Calculated properties

crystal & system & theory & remark & result \\
\hline
amorphous InGaZnO4 (cooled at 3 K/ps) & O atom (neighbours Zn at 1.96 Å (which has 5 O), Zn at 1.99 Å (4 O), Zn at 2.00 Å (4 O), In at 2.21 Å (6 O)), defect-free, quenched sample 6, 1 eV broadening, energy scale calibrated to ZnO's measured peak & LAK with a full core hole on r2SCAN geometries & not checked against measurements; a learned potential made the glass & O K-edge XANES peak height (absolute cross section, peak 1 of 4) 0.97 Mb; maximum cross-section σ$_{max}$ of O K-edge absorption peak 2 of 4 0.76 Mb; O K-edge absorption cross section at the 3rd of 4 peaks 0.77 Mb; maximum cross-section of the 4th of 4 peaks in the O K-edge absorption spectrum 0.46 Mb \\
amorphous In-Zn-O with In:Zn = 5:1 & O atom (neighbours In at 2.08 Å (which has 5 O), In at 2.14 Å (6 O), In at 2.21 Å (6 O), In at 2.30 Å (6 O)), defect-free quenched configuration #5, spectral broadening 1 eV, measured ZnO peak used as the energy calibration standard & r2SCAN with a full core hole & not checked against measurements; a learned potential made the glass & O K-edge XANES peak height (absolute cross section, peak 1 of 3) 1.19 Mb; maximum cross-section σ$_{max}$ of O K-edge absorption peak 2 of 3 0.68 Mb; O K-edge absorption cross section at the 3rd of 3 peaks 0.66 Mb \\
amorphous Ga-Zn-O with Ga:Zn = 1:2 & O atom (neighbours Ga at 1.87 Å (which has 4 O), Zn at 1.94 Å (4 O), Zn at 2.02 Å (4 O), Zn at 2.06 Å (4 O)), defect-free quenched configuration #6, spectral broadening 1 eV, measured ZnO peak used as the energy calibration standard & r2SCAN with half a core hole & not checked against measurements; a learned potential made the glass & O K-edge XANES peak height (absolute cross section, peak 1 of 3) 1.15 Mb; maximum cross-section σ$_{max}$ of O K-edge absorption peak 2 of 3 1.43 Mb; O K-edge absorption cross section at the 3rd of 3 peaks 0.44 Mb \\
amorphous Ga-Zn oxide (Ga:Zn = 5:1) & O atom (neighbours Ga at 1.84 Å (which has 4 O), Ga at 1.84 Å (4 O), Zn at 2.06 Å (4 O); 2.35 Å from the defect) at an O vacancy (charge +2; the missing O was bonded to 3 Ga and 1 Zn; nearest metals Zn at 2.3 Å, Ga at 2.4 Å, Ga at 2.5 Å, Ga at 2.6 Å and Ga at 3.2 Å), 1 eV broadening, energy scale calibrated to ZnO's measured peak & r2SCAN with a full core hole & not checked against measurements; a learned potential made the glass; includes a lasting rearrangement of the glass & O K-edge XANES peak height (absolute cross section, peak 1 of 3) 1.04 Mb; maximum cross-section σ$_{max}$ of O K-edge absorption peak 2 of 3 1.21 Mb; O K-edge absorption cross section at the 3rd of 3 peaks 0.40 Mb \\